{"formula": "cubic diamond (carbon)", "case": "Mo_C, net spin 2 μB at charge 0 and 1 μB at charge -1", "xc": "DD-r2SCAN", "remark": "such values missed their lab check", "reorganisation energy λ for q = 0, starting at the q = -1 equilibrium geometry [eV]": 0.03, "Huang–Rhys S of the final charge state 0 after a vertical transition at the geometry of charge state -1": 0.33, "effective mode energy in charge state 0, one-dimensional 0/-1 configuration coordinate [meV]": 85, "reorganisation energy λ for q = -1, starting at the q = 0 equilibrium geometry [eV]": 0.03, "Huang–Rhys S of the final charge state -1 after a vertical transition at the geometry of charge state 0": 0.33, "effective mode energy in charge state -1, one-dimensional 0/-1 configuration coordinate [meV]": 85}
{"formula": "substitutional germanium impurity on a host site 0.7 Å below the stepped (211) face of iridium", "xc": "BEEF-vdW on rescaled rev-vdW-DF2 geometries", "remark": "the same calculation in rev-vdW-DF2 missed its lab check on pure metals", "substitution energy of Ge for Ir relative to bulk Ge and bulk Ir [eV]": -0.97, "ΔE_seg (this site minus the equivalent site at 4.6 Å depth) [eV]": -1.53}
{"formula": "Sn-doped GaN (P63mc, 1.39% of Ga sites substituted, 6.1×10²⁰ cm⁻³)", "case": "periodic array of neutral dopants, at the undoped r2SCAN lattice, no spin-orbit coupling", "xc": "DFT (r2SCAN)", "remark": "the same calculation in HSE06 missed its lab check", "calculated doping-induced change in the separation of the host-like conduction and valence band edges [eV]": -0.071}
{"formula": "near-interface O vacancy at Al2O3 on cation-terminated In0.5Ga0.5As(001)", "case": "5.8 Å into the amorphous Al2O3 from interface 2, the lower cation-terminated (001) face of In0.5Ga0.5As against Al2O3, at a site bonded to 3 Al", "xc": "HISS", "remark": "one site in one model; a nearby site is lower; a lower state of another sort isn't counted; not converged with the cell's size; a lower structure may be missing; the same calculation in HSE06 missed its lab check", "defect effective U parameter centered on charge state +1 [eV]": -0.03}
{"formula": "Zr3Al3C5", "sg": "P63/mmc", "case": "r2SCAN structure", "xc": "DFT-PBEsol", "Sharvin conductance per unit area through the (0001) plane [×10¹⁵ S/m²]": 0.0408, "Sharvin conductance per unit area through the (10-10) plane [×10¹⁵ S/m²]": 0.288, "Sharvin conductance per unit area through the (11-20) plane [×10¹⁵ S/m²]": 0.290, "Sharvin conductance per unit area through the (10-11) plane [×10¹⁵ S/m²]": 0.286}
{"formula": "SiOCH, modeled as methylated amorphous SiO2 with 2.8 Si-CH3 and 1.4 OH per nm²", "case": "butyl(dimethylamino)dimethylsilane adsorbed, 1.45 nm² cell", "xc": "transition-state theory on rev-vdW-DF2//r2SCAN+rVV10", "remark": "not checked against measurements; one patch of a glass that a learned potential made; the slab may have a lower form", "Arrhenius E_des for intact molecular desorption at 250 °C [eV]": 0.92, "log10[k_des,mol (s⁻¹)] at 150 °C": 8.1, "log10[k_des,mol (s⁻¹)] at 250 °C": 10.3, "log10[k_des,mol (s⁻¹)] at 350 °C": 11.7, "log10[k_des,mol (s⁻¹)] at 450 °C": 12.7}
{"formula": "GaAl7N8", "sg": "Cm, No. 8", "case": "P_Ga, an ordered alloy", "xc": "hybrid DFT (HSE06)", "dNN(P–N) at q = +2 [Å]": 1.69, "phosphorus displacement from the lattice site in the +2 charge state [Å]": 0.00, "dNN(P–N) at q = 0 [Å]": 1.77, "phosphorus displacement from the lattice site in the 0 charge state [Å]": 0.10}
{"formula": "the reaction CH3CH(CH3)OH* → CH3CH(CH3)O* + H* on W(110)", "xc": "harmonic transition-state theory on r2SCAN+rVV10//rev-vdW-DF2", "remark": "the same calculation in rev-vdW-DF2 missed its lab check on barriers", "log10 kf(200 °C) in s⁻¹": 11.4, "log10 kf(300 °C) in s⁻¹": 11.6, "log10 kf(400 °C) in s⁻¹": 11.8, "log10(k_rev/s⁻¹) at 300 °C, per site at unit coverages": -3.9, "log10 of the reaction probability per gas-surface collision at 300 °C": 0.0}
{"formula": "amorphous Ta2O5 with 4.7 OH/nm²", "case": "reaction MoOF4 → MoOF3* + F*, 1.27 nm² cell, gas at 10 Pa", "xc": "transition-state theory on r2SCAN+rVV10", "remark": "this method missed its lab check on sticking probabilities; includes a surface proton's move; one patch of a glass that a learned potential made; the product can fall back, so it assumes a further step that takes 1 s; the slab has a lower form; with estimated vibrations", "log10 of net reaction events per site per second at 150 °C, disregarding competing reactions": -4.8, "log10 of net reaction events per site per second at 250 °C, disregarding competing reactions": -3.7, "log10 of net reaction events per site per second at 350 °C, disregarding competing reactions": -3.5, "log10 of net reaction events per site per second at 450 °C, disregarding competing reactions": -4.7}
{"formula": "In-Ga-Zn oxide (amorphous, 2:2:1 metal atomic ratio)", "case": "O atom (bonded to 2 In and 2 Zn at 2.04 to 2.15 Å), defect-free, quenched sample 5", "xc": "r2SCAN with semicore states", "remark": "such values missed their lab check; a learned potential made the glass", "¹⁷O C_Q [MHz]": 4.04}
{"formula": "Hf2Al", "sg": "I4/mcm", "case": "r2SCAN structure", "xc": "LAK", "Sharvin conductance per unit area through the (001) plane [×10¹⁵ S/m²]": 0.704, "Sharvin conductance per unit area through the (100) plane [×10¹⁵ S/m²]": 0.431, "Sharvin conductance per unit area through the (110) plane [×10¹⁵ S/m²]": 0.422, "Sharvin conductance per unit area through the (101) plane [×10¹⁵ S/m²]": 0.643, "Sharvin conductance per unit area through the (111) plane [×10¹⁵ S/m²]": 0.597}
{"formula": "stepped Si(001)-(2×1) with rebonded SB steps, H-terminated except at the reaction site", "case": "reaction SiH2(g) → SiH2* (addition to dangling bonds; the Si atom bridges the two sites) at the two atoms of the upper terrace's last dimer (bare Si and bare Si), 4.73 nm² cell", "xc": "r2SCAN+rVV10", "Si–Si interatomic distance in the product geometry, shorter of the two new bonds [Å]": 2.33, "d_Si–Si in the final state (FS), longer of two bonds formed [Å]": 2.33}
{"formula": "In-Ga-Zn oxide (amorphous, 4:1:1 metal atomic ratio)", "case": "Ga atom (bonded to 5 O; 3.94 Å from the defect) at an O vacancy holding two H (charge +2; as one H on metal and a hydroxyl; the missing O was bonded to 2 In, 1 Ga and 1 Zn; nearest metals In at 1.6 Å, Ga at 2.4 Å, In at 2.5 Å, Zn at 2.8 Å and In at 3.7 Å)", "xc": "DFT (r2SCAN)", "remark": "not checked against measurements; a learned potential made the glass; without the cell's charged background, about 0.2 eV higher per unit of positive charge; with the core hole its sign may differ", "initial-state Ga 1s core-level binding energy shift relative to the Ga average in the defect-free film [eV]": -0.10, "Ga 1s binding energy shift without final-state effects, relative to the same atom in the absence of the defect [eV]": -0.03}
{"formula": "pentamolybdenum trisilicide", "sg": "I4/mcm, No. 140", "xc": "RPBE + defect scattering theory", "remark": "not checked against measurements; this defect holds the excess only above a site fraction of about 6e-06 at 400 °C", "dilute-limit defect resistivity per at.% of excess Si, compensated by Si antisites on the Mo 4b sublattice [uOhm cm]": 25.5}
{"formula": "fivefold-coordinated site on the α-AlF3 (01-12) surface", "case": "ligand transfer F* + BCl3 → Cl* + BFCl2, which hands Cl to a top Al atom (originally bonded to 5 F), 1.92 nm² cell", "xc": "r2SCAN+rVV10", "zero-point energy change upon adsorption prior to reaction [eV]": 0.03}
{"formula": "reaction 3 Rh(CH2CHCH2)3(g) + 2 Si2H6(g) → Rh3Si4(s) + 9 CH3CHCH2(g) + 3/2 H2(g)", "xc": "optB88-vdW//rev-vdW-DF2", "remark": "this method missed its lab check, putting depositions too far uphill", "reaction energy (electronic) [eV]": -11.17, "Gibbs free energy of reaction at 200 °C and 1 bar partial pressure of each gas [eV]": -15.06, "Gibbs free energy of reaction at 300 °C and 1 bar partial pressure of each gas [eV]": -15.95, "Gibbs free energy of reaction at 400 °C and 1 bar partial pressure of each gas [eV]": -16.83}
{"formula": "MeSH adsorbed on TiN(111), with a full layer of O in the places of the next N, and H on one O in three", "case": "coverage 1.08 per nm², intact", "xc": "r2SCAN+rVV10", "remark": "an idealized termination", "minimum H-bond length, surface O-H···S (H···acceptor distance) [Å]": 2.15, "maximum adsorption-induced S–H bond length change [Å]": 0.008, "maximum adsorption-induced S–C bond length change [Å]": 0.005, "maximum adsorption-induced C–H bond length change [Å]": 0.002}
{"formula": "InGaZnO4 quenched into the amorphous state at 270 K ps⁻¹", "case": "O atom (bonded to 1 Ga and 3 Zn; 3.25 Å from the defect) at interstitial H (charge +1; as a hydroxyl; nearest metals Zn at 2.2 Å, Ga at 2.4 Å, Zn at 2.6 Å, Zn at 2.7 Å and In at 2.7 Å)", "xc": "DFT (r2SCAN)", "remark": "not checked against measurements; a learned potential made the glass; without the cell's charged background, about 0.2 eV higher per unit of positive charge; with the core hole its sign may differ", "initial-state O 1s core-level binding energy shift relative to the O average in the defect-free film [eV]": 0.28, "O 1s binding energy shift without final-state effects, relative to the same atom in the absence of the defect [eV]": 0.10}
{"formula": "reaction Al(C2H5)2(acac)* → Al(C2H5)(acac)* + C2H5* on Al-terminated θ-CuAl2(001)", "case": "acac: acetylacetonate", "xc": "optB88-vdW//rev-vdW-DF2", "remark": "this method puts whole depositions too far uphill", "reaction energy E_rxn, non-interacting separate adsorbates [eV]": -0.22}
{"formula": "silicon carbide", "sg": "P63mc, No. 186", "case": "Si vacancy at the pure-edge threading dislocation with b = a, 4H polytype, Burgers vector 1/3⟨11-20⟩, line along [0001], glide plane (1-100), lowest core structure found, one defect per 10.1 Å of line", "xc": "HSE06 on r2SCAN geometries", "remark": "not checked against measurements; a neighbour fills the vacancy at the core or in the bulk", "most stable charge state at the dislocation core with the Fermi level at mid-gap [e]": 0.00, "stable q (bulk site, EF − EV = Eg/2) [e]": 1, "ε(+1/0) − E_VBM,bulk at the core [eV]": 1.19, "(+2/+1) transition level above the bulk valence band maximum for the defect in bulk material [eV]": 1.27, "(+1/-1) transition level above the bulk valence band maximum for the defect in bulk material [eV]": 2.06, "(-1/-2) transition level above the bulk valence band maximum for the defect in bulk material [eV]": 2.46}
{"formula": "gaseous TiCl3(OSiMe3)⁻", "case": "doublet, anion of: trichloro(trimethylsiloxo)titanium", "xc": "ωB97X-D3(BJ)", "largest ∠Cl–Ti–O [deg]": 120}
{"formula": "rutile GeO2", "sg": "P42/mnm", "case": "Pb on Ge's site", "xc": "r2SCAN with HSE06 band edges", "only thermodynamically stable charge state [e]": 0.00}
{"formula": "gallium(III) arsenide", "sg": "F-43m, No. 216", "case": "Ga substituting for As at the As core of a 30° Shockley partial, Burgers vector 1/6⟨112⟩, line along ⟨110⟩, glide plane (111), core structure: glide set, with its core atoms paired along the line, one defect per 16.0 Å of line", "xc": "DFT (r2SCAN)", "remark": "this method missed its lab check in Si; includes the potential of a charged line, which depends on the cell", "defect–dislocation interaction energy, attraction counted as positive, Fermi energy 0.1 eV above the valence band edge [eV]": 1.25, "defect–dislocation interaction energy, attraction counted as positive, Fermi energy 0.65 eV above the valence band edge [eV]": 1.21}
{"formula": "extra Cu atom in organosilicate glass (SiCOH) with CH2 as a quarter of its bridges", "case": "charge +2, Fermi level at mid-gap, mean over cells' lowest sites", "xc": "r2SCAN+rVV10 on r2SCAN geometries", "remark": "not checked against measurements; the glass is a bond-switching model; an electronic state is unsure", "solution energy with bulk copper as the reference state [eV]": 5.86, "E_sol vs. isolated Cu atom [eV]": 1.73}
{"formula": "the reaction H2O* → OH* + H* on Ru(10-15) precovered with 1.8 acac per nm²", "case": "1.69 nm² cell, acac: acetylacetonate", "xc": "harmonic transition-state theory on r2SCAN+rVV10//rev-vdW-DF2", "remark": "the same calculation in rev-vdW-DF2 missed its lab check on clean surfaces' barriers; the barrier may be far too high, as the path may not begin at the reactant's lowest pose", "log10 kf(200 °C) in s⁻¹": 2.5, "log10 kf(300 °C) in s⁻¹": 4.4, "log10 kf(400 °C) in s⁻¹": 5.8, "log10(k_rev/s⁻¹) at 300 °C, per site at unit coverages": -1.6}
{"formula": "gaseous CoBr2", "case": "name: cobalt dibromide", "xc": "ωB97X-D3(BJ)", "harmonic vibrational frequency of mode 1 of 4 (ascending order) [cm^-1]": 60, "harmonic vibrational frequency of mode 2 of 4 (ascending order) [cm^-1]": 60, "harmonic vibrational frequency of mode 3 of 4 (ascending order) [cm^-1]": 221, "harmonic vibrational frequency of mode 4 of 4 (ascending order) [cm^-1]": 413}
{"formula": "amorphous HfO2 surface with an F coverage of 6.7 nm⁻²", "case": "etch step *HfF4 + HCl(g) → *HfF4-Cl + H (on 1 O) (HCl splitting its H-Cl bond), at a site where one Hf atom starts bonded to O at 1.96, O at 2.03, O at 2.03, F at 2.16, F at 2.18, F at 2.25, F at 2.43 Å, 1.19 nm² cell", "xc": "ωB97M-V//r2SCAN+rVV10", "remark": "not checked against measurements; a barrierless path may exist; a higher saddle may lie on the way; one patch of a glass that a learned potential made; one site of one small amorphous model; the saddle covers only a later part of the step; the saddle may be that of another motion; the surface is metastable, as it has a lower form", "activation energy from the initial state [eV]": 0.50, "transition state energy with respect to the separated reactants [eV]": -0.58}
{"formula": "nickel monoaluminide", "sg": "Pm-3m, No. 221", "case": "suspended (111)-oriented film, 0.74 nm in thickness,, 9 atomic layers, both faces Al-terminated, with 7.1 Cl atoms/nm² adsorbed in an ordered layer on the top face", "xc": "PBEsol on rescaled r2SCAN geometries", "remark": "this method missed its lab check on elements' work functions", "average work function of the top and bottom surfaces [eV]": 5.16}
{"formula": "reaction Al(Me-amd)(CH3)2* → Al(CH3)2* + Me-amd* on Cu(111)", "case": "Me-amd: N,N'-dimethylacetamidinate", "xc": "rev-vdW-DF2", "remark": "this method missed its lab check; the top lies below the separated reactants or products", "barrier height from the adsorbed reactant to the transition state [eV]": 0.52, "Ea,app (from the gas-phase reactant) [eV]": -0.43}
{"formula": "isolated Ni⁰–Mo⁰ atom pair", "case": "lowest electronic state found, head-on collision, by centre-of-mass energy", "xc": "scalar-relativistic Hartree-Fock", "remark": "not checked against measurements", "apsis of the collision at 3000 eV [Å]": 0.4244}
{"formula": "single Cu adatom on Ta(110) with W in a quarter of its top layer", "xc": "RPBE", "remark": "not checked against measurements; the added element's arrangement is assumed", "lowest hopping diffusion barrier [eV]": 0.434}
{"formula": "gas-phase reaction Si(CH3)3(N(C(CH3)(NCH3))(CH3)) → CH3NC(CH3)NCH2 + SiH(CH3)3", "xc": "CCSD(T)//PBE0-D3(BJ)", "remark": "the same calculation in ωB97M-V missed its lab check on main-group barriers", "activation enthalpy at 298 K (one step) [kJ mol⁻¹]": 310.0}